First-principles data

According to DFT-PBEsol, MgTi$_5$N$_6$ in C2/m, No. 12 has a magnetization M of 0.00 μB/atom.

According to DFT (r2SCAN), Mn$_2$NbS$_6$ in C2/m, No. 12 (remark: the magnetic order is undecided) has a largest site-resolved magnetic moment of 2.69 μ_B, a μ_0M_s of 0.00 T, an abs((N_↑ − N_↓)/(N_↑ + N_↓)) at E$_F$ of 0.00 % and a min(E$_{non}$-FM) − E$_{FM}$ of -1 meV per magnetic atom.

At the band alignment (HSE06, as a correction to r²SCAN+rVV10) level, the (110) surface of Ag2ZnSnS4 in I-42m (against: GaAs) shows a conduction-band discontinuity ΔE$_C$ with respect to GaAs (HSE06 hybrid functional) of -1.40 eV, a valence-band discontinuity ΔE$_v$ seen by holes from GaAs (HSE06 hybrid functional) of 1.30 eV and a HSE06 min(CBO, VBO) vs. GaAs of -1.40 eV.

At the DFT (r2SCAN) level, Mo$_2$BeB(0 1 5) in Amm2, No. 38 shows a specific surface energy of 3.58 J m⁻².

According to the study of adsorption in HSE06+D4 (starting from r²SCAN+rVV10's structures), Rh$_3$InSnSe$_2$(0001) in R$\bar{3}$m, No. 166 (slab: large) (remark: at this coverage) has a ΔE_H* (HSE06+D4) of -0.72 eV.

According to DFT (r2SCAN), MnRuSn4 in I422 has a formation enthalpy of -0.07 eV/atom.

According to r²SCAN+rVV10, LaAu3Si2 in C2/m has a ρ of 11.18 g/cc, a formation energy ΔE$_{cp}$ relative to the most competing phases of 44 meV/atom, an E$_{coh}$ of 4.77 eV/atom and a density of states at the Fermi level of 0.31 per eV per atom.

According to DFT-PBEsol, Zr6As2O in C2/m has a shear modulus G of 69 GPa and an E-modulus of 178 GPa.